B1 zirconium(III) nitride, vacancy-mediated C diffusion on the N sublattice, path: the lowest for long-range travel
functional: GGA-PBEsol
remark: a rival form or path lies close; not checked against measurements
volume of migration, defined as +∂E<sub>m</sub>/∂p: 4.6 Å3
rate of change of the diffusion barrier with equibiaxial tensile strain in the (001) plane, lowest value over orientations: -390 meV/%
strain derivative of the migration barrier for biaxial strain in the (001) plane (tensile positive), maximum over orientations: 9 meV/%
min. dE_m/dε over orientations (uniaxial stress ∥ [100], tensile ε > 0): -164 meV/%
largest (most positive) strain coefficient of the migration energy among orientations, under uniaxial tension along [100]: 171 meV/%

amorphous 3:1:2 indium-gallium-zinc oxide, O atom (bonded to 2 In and 2 Zn at 1.94 to 2.22 Å), sample 5, generated by quenching, no defect introduced
functional: r²SCAN
remark: such values missed their lab check; a learned potential made the glass
C_Q(¹⁷O): 3.37 MHz
quadrupolar asymmetry: 0.70

clean W(110) vs. a-Si<sub>3</sub>N<sub>4</sub> bearing 4.3 NH<sub>2</sub>/nm² and 4.3 NH/nm², initial uptake of bis(cyclopentadienyl)dimethylhafnium after the inhibitor acetylacetone (enol) (100 Pa; a layer with a one-molecule gap in each cell wherever it stays), precursor gas at 10 Pa
functional: transition-state theory on r²SCAN+rVV10 (no better than guessing on published processes)
remark: this method missed its lab check on sticking probabilities; first steps on ideal surfaces, not a film's selectivity; one patch of a glass that a learned potential made; the limits are for a further step that takes 1 s or no time; the slab has a lower form; this approach missed its lab check on selectivity; uptake on W(110) is rough
lower limit of log_10[R<sub>uptake</sub>(W(110))/R<sub>uptake</sub>(Si<sub>3</sub>N<sub>4</sub>)] at 250 °C: -2.3
lower limit of log_10[R<sub>uptake</sub>(W(110))/R<sub>uptake</sub>(Si<sub>3</sub>N<sub>4</sub>)] at 350 °C: -4.1
upper limit of log10 of the uptake rate on W(110) over that on Si<sub>3</sub>N<sub>4</sub> at 250 °C: 7.9
upper limit of log10 of the uptake rate on W(110) over that on Si<sub>3</sub>N<sub>4</sub> at 350 °C: 7.7

Se + Xe system (two neutral atoms in free space), lowest unrestricted SCF solution located
functional: scalar-relativistic r²SCAN
remark: spin-contaminated, so the true ground state's may differ
number of spin-up minus spin-down electrons with the atoms 0.45 Å apart: 0.00

TiP-type AsHf, r2SCAN-relaxed structure
functional: LAK
Sharvin conductance per unit area through the (0001) plane: 0.210 ×10¹⁵ S/m²
Sharvin conductance per unit area through the (10-10) plane: 0.296 ×10¹⁵ S/m²
Sharvin conductance per unit area through the (11-20) plane: 0.302 ×10¹⁵ S/m²
Sharvin conductance per unit area through the (10-11) plane: 0.291 ×10¹⁵ S/m²

hydroxylated anatase TiO<sub>2</sub> (001) slab, 4.7 terminal OH per nm², 0.8 OH per nm² replaced by F, reaction OH(surface) + 1/2 F2(g) → F(surface) + 1/2 O2(g) + 1/2 H2(g), 1.28 nm² slab cell
functional: rev-vdW-DF2//r²SCAN+rVV10
remark: not checked against measurements
average reaction energy from zero to this coverage: -0.72 eV

4H-carborundum, H interstitial, 4H polytype, charge -1, atom: C with 4 Si at 1.86 to 1.90 Å, 2.2 Å from the defect
functional: r²SCAN
QTAIM atomic charge of C in the ground state: -2.73 e
Δq<sub>Bader</sub>(C) relative to the pristine bulk: 0.00 e

F on O's site in a stack of amorphous HfO2 between TiN(001) electrodes, 2.0 Å from the electrode's outer plane at interface 1, at a site bonded to 2 Hf + 1 Ti, 8.6×10¹³ per cm²
functional: r²SCAN
remark: one site in one model; not checked against measurements
defect formation energy at the electrode Fermi level, referenced to F<sub>2</sub> and O<sub>2</sub> molecules: 0.55 eV

polar orthorhombic HfO<sub>2</sub> with Ce substituting for 6.25% of the cations, (001) film with ε<sub>xx</sub> = ε<sub>yy</sub> = 0% in the film plane, one Hf<sub>30</sub>Ce<sub>2</sub>O<sub>64</sub> SQS supercell, homogeneous reversal, former spacer layers carrying the polarization afterwards and former polar layers acting as spacers
functional: HSE06 on r²SCAN+rVV10 geometries
remark: not checked against measurements
ferroelectric switching energy barrier: 69.9 meV per formula unit

gaseous AlCl(NiPr2), name: chloro(diisopropylamido)aluminium
functional: ωB97X-D3(BJ)
charge on the Al atom from Hirshfeld population analysis (HPA): 0.37 e
charge on the Cl atom from Hirshfeld population analysis (HPA): -0.23 e
Hirshfeld charge on the diisopropylamido ligand: -0.15 e
integrated spin density on the Al atom (Hirshfeld partitioning): 0.80
integrated spin density on the Cl atom (Hirshfeld partitioning): 0.10
Hirshfeld spin population on the diisopropylamido ligand: 0.10

melt-quenched amorphous InGaZnO<sub>4</sub> (quench rate 3 K/ps), O atom (bonded to 3 Ga; 2.57 Å from the defect) at an O vacancy holding two H (charge 0; as two H on metals; the missing O was bonded to 3 Ga; nearest metals Ga at 1.6 Å, Ga at 2.1 Å, Ga at 2.8 Å, Ga at 2.9 Å and Zn at 3.3 Å)
functional: LAK on r²SCAN geometries
remark: such values missed their lab check; a learned potential made the glass; includes a lasting rearrangement of the glass
C_Q(¹⁷O): 4.96 MHz

bare Mo(110), O atom (bonded to C, and to 2 Mo of the surface) of intact adsorbed CF3COOH, coverage 0.89 per nm²
functional: RPBE ΔSCF on r²SCAN+rVV10 geometries
remark: not checked against measurements
O 1s binding energy shift relative to O bonded to C in gas-phase CF<sub>3</sub>COOH (work function of the adsorbate-free surface added): -3.41 eV

Si (elemental silicon), Ga substitutional complexed with an Al substitutional, charge -1, spin 1/2, about C3v symmetry, nucleus: Si with 3 Si at 2.34 to 2.35 Å and 1 Al at 2.41 Å, 4.04 Å from the atom with the most spin, mean of 3 alike
functional: DD-PBE0 on HSE06 geometries
spin-up minus spin-down electron count in the atom's Voronoi cell: 0.026 electrons

step in which adsorbed CH<sub>2</sub>CCC and adsorbed O react to give adsorbed CHCCC and adsorbed OH on Ru(0001)
functional: r²SCAN+rVV10//rev-vdW-DF2
remark: not checked against measurements
ΔE<sub>rxn</sub> (species adsorbed separately): 0.61 eV

Cr + Rb system (two neutral atoms in free space), screened-to-unscreened ratio of the internuclear potential, for the lowest state found
functional: scalar-relativistic r²SCAN
remark: not checked against measurements
Coulomb screening factor for atoms 2 Å apart: 0.000419
Coulomb screening factor for atoms 2.2 Å apart: 0.000224
Coulomb screening factor for atoms 2.4 Å apart: 9.95e-05
Coulomb screening factor for atoms 2.6 Å apart: 1.32e-05
Coulomb screening factor for atoms 2.8 Å apart: -4.78e-05

hydroxylated monoclinic HfO<sub>2</sub>(-111) surface (2.3 terminal OH/nm², 2.3 bridging OH/nm²), surface O atom (bonded to 3 Hf, and to Hf of the adsorbate; 1.5 Å below the adsorbate-free surface's top heavy atom) beside the adsorbed product of the step O-H* + O-Hf(NMe2)3* → (O)2Hf(NMe2)2* + HNMe2 (earlier: Hf(NMe2)4 binds at O-H and loses NMe2 as HNMe2), adsorption density 0.76 nm⁻²
functional: HSE06 ΔSCF on r²SCAN+rVV10 geometries
remark: its lab check passed, but had no case like this; the product may have lower forms
O 1s core-electron binding energy (CEBE) from the adsorbate-free substrate's vacuum level on a scale anchored to one measured line: 535.34 eV
O 1s BE shift from the substrate signal: 0.15 eV

the gas-phase dissociative electron attachment e⁻ + ZrCp → Zr⁻ + Cp
functional: PBE0-D3(BJ)//ωB97X-D3(BJ)
remark: not checked against measurements; a ground state's spin is unsure; an atom's spin-orbit lowering may be too small
E<sub>th</sub> (thermochemical, 0 K): 3.84 eV

orthorhombic NbSn<sub>2</sub> [Fddd, no. 70], r2SCAN-relaxed structure, a < b < c
functional: r²SCAN + spin-orbit coupling
ρλ along the a axis at constant λ: 22.8 ×10⁻¹⁶ Ω m²
ρ₀λ product along b (constant mean free path approximation): 17.4 ×10⁻¹⁶ Ω m²
resistivity–mean free path product for transport along c, constant-λ approximation: 27.2 ×10⁻¹⁶ Ω m²
resistivity-mean free path product ρλ in the constant-λ approximation (from the orientationally averaged conductivity): 21.7 ×10⁻¹⁶ Ω m²

cubic Pt (platinum) [Fm-3m, no. 225], yttrium replacing platinum at the intrinsic stacking fault on the (111) plane
functional: PBEsol on r²SCAN geometries
remark: not checked against measurements
ΔE<sub>seg</sub> (site adjacent to the fault plane, nearest position, negative = segregation favored): -0.258 eV

cubic Al<sub>2</sub>LiPt [Fm-3m, no. 225]
functional: r²SCAN + Boltzmann transport with electron-phonon scattering
remark: this method missed its lab check
electron-phonon resistivity ρ<sub>e</sub>-ph at T = 295 K: 6.25 micro-ohm cm
carrier mean free path of the electrons at 295 K, as the ρλ product over the electron-phonon resistivity: 17.2 nm

amorphous In-Ga-Zn oxide (In:Ga:Zn = 2:1:1), Zn atom (bonded to 4 O; 2.15 Å from the defect) at an O vacancy holding one H (charge -1; as H on metal; the missing O was bonded to 1 Ga and 2 Zn; nearest metals Zn at 1.6 Å, Ga at 1.6 Å, Zn at 2.2 Å, Zn at 2.6 Å and In at 3.3 Å)
functional: r²SCAN
remark: not checked against measurements; a learned potential made the glass; the structure isn't a minimum in HSE06; it may ionize in a larger cell; metals trap two of the electrons, and in HSE06 such forms are almost never as stable as charge +1; without the cell's charged background, about 0.2 eV higher per unit of positive charge; with the core hole its sign may differ
Zn 1s binding energy shift without final-state effects, relative to the Zn average in the defect-free film: -0.01 eV
initial-state Zn 1s core-level binding energy shift relative to the same atom in the defect-free structure: -0.01 eV

gas-phase reaction e + AlH<sub>2</sub>(OH<sub>2</sub>) → AlH(OH<sub>2</sub>) + H⁺ + 2e
functional: CCSD(T)//ωB97X-D3(BJ)
remark: not checked against measurements; a structure keeps a stray imaginary mode
E<sub>th</sub> (thermochemical, 0 K): 15.89 eV

amorphous Al2O3 with 7.2 OH per nm², reaction O-H* + MoCl5 → O-MoCl4* + HCl at a full inhibitor layer of pivalic acid (bound by tBuCOOH + OH* → C5H9O2* + H2O; 3.6 per nm²), 1.11 nm² cell
functional: rev-vdW-DF2//r²SCAN+rVV10
remark: not checked against measurements; from a constrained structure, not a true saddle; one patch of a glass that a learned potential made; the slab has a lower form
E<sub>TS</sub> − E(separated reactants): 4.23 eV
E<sub>TS</sub> − E<sub>IS</sub>, with the adsorbed state as initial state (IS): 4.59 eV
shift of the transition-state energy by the inhibitor, inhibited less uninhibited surface, each at its best site: 5.24 eV

bare Rh(111) slab, C atom (bonded to 2 F and C, and to Rh of the surface; one of 2 alike) of intact adsorbed hexafluorobutadiene, adsorption density 1.01 nm⁻²
functional: r²SCAN+rVV10
length of the shortest carbon–fluorine bond: 1.35 angstrom
longest C-F bond distance: 1.41 angstrom
d(C–C): 1.51 angstrom
C–Rh bond length to the surface: 2.02 angstrom
vertical distance above the highest heavy atom of the adsorbate-free surface: 2.0 angstrom